Q: What does r2SCAN+rVV10 give for C₁₀H₁₃N₂O₇Re [P-1]?
A: The DOS effective mass m_d* of the conduction band is 8.8 m_e, the effective density of states in the conduction band at 300 K is 6.5e+20 cm^-3, the gap to the next-higher conduction band is 0.05 eV, the m_h* is 13 m_e, the m_h* (DOS) is 11 m_e and the effective valence band density of states (300 K) is 8.6e+20 cm^-3.

Q: What does r2SCAN+rVV10 give for IrBr2Cl6 [C2/c]?
A: The DOS effective mass m_d* of the conduction band is 12 m_e, the effective density of states in the conduction band at 300 K is 1e+21 cm^-3, the ΔE to next CB (same spin) is 0.05 eV, the m_h* is 2.1 m_e, the m_h* (DOS) is 5.1 m_e and the effective valence band density of states (300 K) is 2.9e+20 cm^-3.

Task: estimate the r2SCAN+rVV10 result for CsDyCdTe3 [Cmcm].
Answer: DOS effective mass m_d* of the conduction band 0.84 m_e, effective density of states in the conduction band at 300 K 1.9e+19 cm^-3, gap to the next-higher conduction band 0.17 eV, m_h* 0.49 m_e, m_h* (DOS) 0.73 m_e and effective valence band density of states (300 K) 1.6e+19 cm^-3

Task: estimate the r2SCAN+rVV10 result for BaCu₂SnSe₄ [Ama2].
Answer: DOS effective mass m_d* of the conduction band 0.20 m_e, effective density of states in the conduction band at 300 K 2.2e+18 cm^-3, gap to the next-higher conduction band 0.62 eV, m_h* 1.5 m_e, m_h* (DOS) 2.8 m_e and effective valence band density of states (300 K) 1.2e+20 cm^-3